First-principles data

r²SCAN predicts that cleavage along the (101) plane of MgF<sub>2</sub> (P4<sub>2</sub>/mnm, #136) (rutile-type structure, cut between atomic planes 1.00 Å apart, with F outermost on both sides) has a decohesion stress at 0.15 Å opening without atomic relaxation of 12.5 GPa, a decohesion stress at 0.3 Å opening without atomic relaxation of 17.2 GPa, a decohesion stress at 0.41 Å opening without atomic relaxation of 17.9 GPa, a decohesion stress at 0.45 Å opening without atomic relaxation of 17.8 GPa, a decohesion stress at 0.6 Å opening without atomic relaxation of 16.5 GPa and a decohesion stress at 0.8 Å opening without atomic relaxation of 13.7 GPa. r²SCAN gives cleavage along the (111) plane of CoAl (Pm-3m, #221) (cut between atomic planes 0.81 Å apart, with Al outermost on one side and Co on the other) (remark: r2SCAN probably overstates the clean faces' magnetism) a decohesion stress at 0.15 Å opening without atomic relaxation of 21.1 GPa, a decohesion stress at 0.3 Å opening without atomic relaxation of 32.3 GPa, a decohesion stress at 0.45 Å opening without atomic relaxation of 33.9 GPa, a decohesion stress at 0.6 Å opening without atomic relaxation of 35.2 GPa, a decohesion stress at 0.8 Å opening without atomic relaxation of 33.2 GPa and a decohesion stress at 1.05 Å opening without atomic relaxation of 28.6 GPa. r²SCAN predicts that cleavage along the (11-20) plane of Ru (P6<sub>3</sub>/mmc, #194) (cut between atomic planes 1.35 Å apart) (remark: r2SCAN probably overstates the clean faces' magnetism) has a decohesion stress at 0.15 Å opening without atomic relaxation of 24.2 GPa, a decohesion stress at 0.3 Å opening without atomic relaxation of 37.3 GPa, a decohesion stress at 0.45 Å opening without atomic relaxation of 43.4 GPa, a decohesion stress at 0.6 Å opening without atomic relaxation of 45.2 GPa, a decohesion stress at 0.8 Å opening without atomic relaxation of 43.8 GPa and a decohesion stress at 1.05 Å opening without atomic relaxation of 38.8 GPa. r²SCAN gives (111) cleavage with F occupying interstitial sites on the fracture plane in Si (Fd-3m, #227) (1.95 F per nm² or 1 per 4 primitive cells of the plane, neutral cell, cut between atomic planes 2.36 Å apart) a decohesion stress at 0.25 Å opening without atomic relaxation of 14.9 GPa, a decohesion stress at 0.45 Å opening without atomic relaxation of 17.3 GPa, a decohesion stress at 0.65 Å opening without atomic relaxation of 16.2 GPa, a decohesion stress at 0.9 Å opening without atomic relaxation of 14.7 GPa, a decohesion stress at 1.4 Å opening without atomic relaxation of 10.0 GPa and a decohesion stress at 2.2 Å opening without atomic relaxation of 1.87 GPa. r²SCAN gives cleavage along the (211) plane of BaF<sub>2</sub> (Fm-3m, #225) (fluorite-type structure, cut between atomic planes 1.26 Å apart, with Ba and F outermost on both sides) a decohesion stress at 0.15 Å opening without atomic relaxation of 4.64 GPa, a decohesion stress at 0.3 Å opening without atomic relaxation of 7.30 GPa, a decohesion stress at 0.45 Å opening without atomic relaxation of 8.68 GPa, a decohesion stress at 0.6 Å opening without atomic relaxation of 9.20 GPa, a decohesion stress at 0.67 Å opening without atomic relaxation of 9.26 GPa and a decohesion stress at 0.8 Å opening without atomic relaxation of 9.13 GPa. r²SCAN gives cleavage along the (110) plane of NbAl<sub>3</sub> (I4/mmm, #139) (D022 structure, cut between atomic planes 1.35 Å apart, with Al outermost on one side and Nb and Al on the other) (remark: r2SCAN probably overstates the clean faces' magnetism) a decohesion stress at 1.05 Å opening without atomic relaxation of 26.0 GPa, a decohesion stress at 1.4 Å opening without atomic relaxation of 16.7 GPa, a decohesion stress at 1.9 Å opening without atomic relaxation of 7.43 GPa, a decohesion stress at 2.6 Å opening without atomic relaxation of 2.73 GPa and a decohesion stress at 3.6 Å opening without atomic relaxation of 0.82 GPa. r²SCAN predicts that cleavage along a (111) plane doped with Ni at Al sites in Al (Fm-3m, #225) (3.63 Ni per nm² or 1 per 4 primitive cells of the plane, neutral cell, cut between atomic planes 2.30 Å apart) has a decohesion stress at 0.25 Å opening without atomic relaxation of 12.7 GPa, a decohesion stress at 0.45 Å opening without atomic relaxation of 15.8 GPa, a decohesion stress at 0.5 Å opening without atomic relaxation of 16.0 GPa, a decohesion stress at 0.65 Å opening without atomic relaxation of 15.2 GPa, a decohesion stress at 0.9 Å opening without atomic relaxation of 12.1 GPa and a decohesion stress at 1.4 Å opening without atomic relaxation of 6.62 GPa. r²SCAN predicts that cleavage along the (011) plane of TiSi<sub>2</sub> (Fddd, #70) (C54 structure, axes b < a < c, cut between atomic planes 2.08 Å apart, with Ti and Si outermost on both sides) (remark: r2SCAN probably overstates the clean faces' magnetism) has a decohesion stress at 1.05 Å opening without atomic relaxation of 22.3 GPa, a decohesion stress at 1.4 Å opening without atomic relaxation of 13.8 GPa, a decohesion stress at 1.9 Å opening without atomic relaxation of 6.44 GPa, a decohesion stress at 2.6 Å opening without atomic relaxation of 2.21 GPa and a decohesion stress at 3.6 Å opening without atomic relaxation of 0.53 GPa. GGA-PBEsol predicts that cleavage along a (0001) plane doped with Se at Co sites in Co (P6<sub>3</sub>/mmc, #194) (4.78 Se per nm² or 1 per 4 primitive cells of the plane, neutral cell, cut between atomic planes 1.98 Å apart) has a decohesion stress at 0.25 Å opening without atomic relaxation of 22.2 GPa, a decohesion stress at 0.45 Å opening without atomic relaxation of 26.8 GPa, a decohesion stress at 0.51 Å opening without atomic relaxation of 27.2 GPa, a decohesion stress at 0.65 Å opening without atomic relaxation of 26.2 GPa, a decohesion stress at 0.9 Å opening without atomic relaxation of 22.0 GPa and a decohesion stress at 1.4 Å opening without atomic relaxation of 12.9 GPa. r²SCAN gives cleavage along a (111) plane doped with Ti at Cu sites in Cu (Fm-3m, #225) (4.52 Ti per nm² or 1 per 4 primitive cells of the plane, neutral cell, cut between atomic planes 2.06 Å apart) a decohesion stress at 0.25 Å opening without atomic relaxation of 18.1 GPa, a decohesion stress at 0.45 Å opening without atomic relaxation of 21.9 GPa, a decohesion stress at 0.51 Å opening without atomic relaxation of 22.0 GPa, a decohesion stress at 0.65 Å opening without atomic relaxation of 21.4 GPa, a decohesion stress at 0.9 Å opening without atomic relaxation of 17.9 GPa and a decohesion stress at 1.4 Å opening without atomic relaxation of 10.7 GPa. r²SCAN gives cleavage along the (0001) plane of Zn (P6<sub>3</sub>/mmc, #194) (cut between atomic planes 2.46 Å apart) a decohesion stress at 0.15 Å opening without atomic relaxation of 2.74 GPa, a decohesion stress at 0.3 Å opening without atomic relaxation of 3.78 GPa, a decohesion stress at 0.45 Å opening without atomic relaxation of 4.10 GPa, a decohesion stress at 0.6 Å opening without atomic relaxation of 3.99 GPa, a decohesion stress at 0.8 Å opening without atomic relaxation of 3.84 GPa and a decohesion stress at 1.05 Å opening without atomic relaxation of 3.48 GPa. r²SCAN predicts that cleavage along the (111) plane of Au (Fm-3m, #225) (cut between atomic planes 2.38 Å apart) has a decohesion stress at 1.4 Å opening without atomic relaxation of 5.78 GPa, a decohesion stress at 1.9 Å opening without atomic relaxation of 3.20 GPa, a decohesion stress at 2.6 Å opening without atomic relaxation of 1.33 GPa and a decohesion stress at 3.6 Å opening without atomic relaxation of 0.26 GPa. r²SCAN gives cleavage along the (10-10) plane of SiC (P6<sub>3</sub>mc, #186) (4H polytype, cut between atomic planes 0.89 Å apart, with Si and C outermost on both sides) a decohesion stress at 1.05 Å opening without atomic relaxation of 44.8 GPa, a decohesion stress at 1.4 Å opening without atomic relaxation of 27.9 GPa, a decohesion stress at 1.9 Å opening without atomic relaxation of 11.9 GPa, a decohesion stress at 2.6 Å opening without atomic relaxation of 1.56 GPa and a decohesion stress at 3.6 Å opening without atomic relaxation of 0.40 GPa. r²SCAN predicts that cleavage along the (10-11) plane of Si<sub>3</sub>N<sub>4</sub> (P6<sub>3</sub>/m, #176) (β-Si3N4-type structure, cut between atomic planes 0.26 Å apart, with N outermost on both sides) has a decohesion stress at 0.15 Å opening without atomic relaxation of 39.8 GPa, a decohesion stress at 0.3 Å opening without atomic relaxation of 57.4 GPa, a decohesion stress at 0.45 Å opening without atomic relaxation of 62.7 GPa, a decohesion stress at 0.6 Å opening without atomic relaxation of 61.2 GPa, a decohesion stress at 0.8 Å opening without atomic relaxation of 54.2 GPa and a decohesion stress at 1.05 Å opening without atomic relaxation of 42.9 GPa. r²SCAN gives cleavage along the (100) plane of Pt (Fm-3m, #225) (cut between atomic planes 1.97 Å apart) (remark: a lower, probably false magnetic state was set aside) a decohesion stress at 0.15 Å opening without atomic relaxation of 16.7 GPa, a decohesion stress at 0.3 Å opening without atomic relaxation of 25.8 GPa, a decohesion stress at 0.45 Å opening without atomic relaxation of 29.5 GPa, a decohesion stress at 0.54 Å opening without atomic relaxation of 30.0 GPa, a decohesion stress at 0.6 Å opening without atomic relaxation of 29.8 GPa and a decohesion stress at 0.8 Å opening without atomic relaxation of 27.3 GPa. r²SCAN predicts that cleavage on the (100) plane of CoSi2 (Fm-3m) (fluorite-type structure, cut between atomic planes 1.33 Å apart, with Co outermost on one side and Si on the other) (remark: r2SCAN probably overstates the clean faces' magnetism) has a decohesion stress at 1.4 Å opening without atomic relaxation of 20.8 GPa, a decohesion stress at 1.9 Å opening without atomic relaxation of 12.5 GPa, a decohesion stress at 2.6 Å opening without atomic relaxation of 4.96 GPa and a decohesion stress at 3.6 Å opening without atomic relaxation of 1.35 GPa.